Calculated properties

| Crystal | Space group | System | Theory | Remark | Result |
|---|---|---|---|---|---|
| SrCuO6I | #149 | +1.5% [1-100] uniaxial strain | optB88-vdW+U | - | largest spin moment on one atom 0.895 μB |
| FeCo2Rh | #119 | P = 4 GPa | r2SCAN | - | lattice constant a 3.630 Å; lattice constant c 7.230 Å; density 9.643 g/cm³; mean distance to the nearest neighbour 2.562 Å; mean distance from the Co site to its 12 nearest neighbours 2.563 Å |
| RbLi2ScAs2 | #164 | - | MACE-MPA-0 (machine-learned potential) | - | volume 23.4 Å³/atom |
| Na3SbS4 | #215 | - | r2SCAN | - | calculated band gap 1.98 eV |
| Sr6SeSTe4 | C2/m | - | PBEsol | - | longitudinal speed of sound in a polycrystal 3.880 km/s; transverse speed of sound in a polycrystal 2.260 km/s; elastic Debye temperature 232.2 K |
| BeZn5S3Te3 | #156 | - | r2SCAN | - | energy of formation -0.70 eV/atom |
| Sr2AsBr | #166 | (0001) biaxial strain, ε = +2.4% | WC | - | energy relative to the unstrained cell 6.957 meV/atom; mean in-plane stress, positive in tension 1.399 GPa |
| ordered Mg0.5Zn0.5SnO3 | #44 | - | PBEsol | - | bulk modulus 82 GPa |
| V3Ta2TiC6 | #99 | - | HSE06 | - | calculated band gap 0.00 eV |
| L12 Pt3Al | - | (001) biaxial strain, ε = -3.6% | MEAM (force field) | - | volume 14.1 Å³/atom |
| InGa3Al3Sb7 | #160 | - | PET-OMAD-S (machine-learned potential) | - | lowest optical phonon at the zone centre (negative if imaginary) 24.54 cm⁻¹; mean lattice thermal conductivity at 300 K 11.09 W/(m K); lattice thermal conductivity across the c axis at 300 K 12.56 W/(m K); lattice thermal conductivity along the c axis at 300 K 8.150 W/(m K); mean lattice thermal conductivity at 300 K with a single isotope of each element 11.22 W/(m K) |
| BeZnSi2P4 | #82 | - | PET-MAD-S 1.6 (machine-learned potential) | without LO-TO splitting | top optical phonon 557 cm-1 |
| HfNiP | #187 | - | RPA@r2SCAN | doubtful: it includes the strain energy of another functional's geometry | energy of formation -1.04 eV/atom |
| Ca2Ir3As | R-3m | - | optB88-vdW | - | calculated band gap 0.00 eV |
| VWRhPt | #47 | - | MACE-MPA-0 (machine-learned potential) | - | lowest optical phonon at the zone centre (negative if imaginary) 98.52 cm⁻¹ |
| MoGe | #129 | - | r2SCAN | - | density 9.238 g/cm³; mean distance to the nearest neighbour 2.635 Å; lattice constant a 3.272 Å; lattice constant c 5.661 Å; mean distance from the Ge site to its 14 nearest neighbours 2.886 Å |